Simulation summary

Within r2SCAN + T-matrix and Boltzmann transport, W on Si's site in 3C-SiC (F-43m) (charge +1, 1 unpaired electron, no free-carrier scattering, 1e20 defects/cm³) (remark: this method missed its lab check on dopants that give free carriers; the defect's scattering is probably a little low; leaves out scattering by the defect's spin or reorientation; the force constants are rough) is found to have an average defect scattering rate of 2 THz phonons from the force-constant difference alone of 0.99 ns⁻¹, an average defect scattering rate of 3 THz phonons from the force-constant difference alone of 8.0 ns⁻¹, an average defect scattering rate of 4 THz phonons from the force-constant difference alone of 58 ns⁻¹, an average defect scattering rate of 6 THz phonons from the force-constant difference alone of 120 ns⁻¹, an average defect scattering rate of 8 THz phonons from the force-constant difference alone of 140 ns⁻¹ and an average defect scattering rate of 12 THz phonons from the force-constant difference alone of 62 ns⁻¹.
Be on Ga's site in β-Ga2O3 (C2/m) (tetrahedral Ga site, charge +1, no free-carrier scattering, 1e20 defects/cm³) was studied in PBEsol (partly with r2SCAN force constants) + T-matrix and Boltzmann transport (remark: the same calculation in r2SCAN missed its lab check on dopants that give free carriers; the defect's scattering is probably a little low; the longest shear waves are probably too slow), where its average defect scattering rate of 1 THz phonons from the force-constant difference alone equals 1.3 ns⁻¹.
A Pb_{Ga} center in indium gallium zinc oxide (R3m, rhombohedral) (modeled as ordered, q = +1 defects at 1E20/cm³, no phonon scattering by electrons or holes) was studied in HSE06 (partly with r2SCAN force constants) + T-matrix and Boltzmann transport (remark: the same calculation in r2SCAN missed its lab check on dopants that give free carriers; the defect's scattering is probably a little low; the real, disordered material conducts heat much less well), where its average defect scattering rate of 0.5 THz phonons from the force-constant difference alone equals 0.0053 ns⁻¹, its average defect scattering rate of 1 THz phonons from the force-constant difference alone equals 0.082 ns⁻¹, its average defect scattering rate of 1.5 THz phonons from the force-constant difference alone equals 0.46 ns⁻¹, its average defect scattering rate of 2 THz phonons from the force-constant difference alone equals 2.2 ns⁻¹, its average defect scattering rate of 3 THz phonons from the force-constant difference alone equals 28 ns⁻¹ and its average defect scattering rate of 4 THz phonons from the force-constant difference alone equals 27 ns⁻¹.